Calculated properties

| Formula | Space group | Case | lab value | Functional | Result |
|---|---|---|---|---|---|
| rhombohedral Pb3P2O8 | - | +3% biaxial strain parallel to (11-20), zero out-of-plane strain | - | LDA | electron band mass 0.54 mₑ |
| Al8As7Sb | Pm, #6 | +2.4% [010] uniaxial strain | - | PBEsol | average volume per atom 23.9 A^3/atom |
| TiAlNb5Ru7 | Amm2, #38 | +1% [010] uniaxial strain | - | PBE | E_strain 1.208 meV/atom; longitudinal stress in uniaxial tension (+) or compression (−) 2.193 GPa |
| manganous sulfide | R-3m, #166 | -0.8% [0001] uniaxial strain | unstrained MnS (α, Fm-3m): ordered moment = 5 μB (for Mn, 4.2 K) | PBE+rVV10L+U | largest atomic spin magnetic moment 4.526 Bohr magnetons; E_strain 0.407 meV/atom; longitudinal stress in uniaxial tension (+) or compression (−) -0.842 GPa |